Computed values

monoclinic MgZn5Ga6 (space group P2/m, #10) was studied in r2SCAN, where its avg. Bader vol. (Mg) equals 6.0 Å3, its avg. Bader vol. (Zn) equals 15.6 Å3 and its avg. Bader vol. (Ga) equals 18.5 Å3.
LaY4Rh5 (space group P4/mmm) was studied in r2SCAN, where its avg. Bader vol. (La) equals 20.5 Å3, its avg. Bader vol. (Y) equals 14.6 Å3 and its avg. Bader vol. (Rh) equals 25.3 Å3.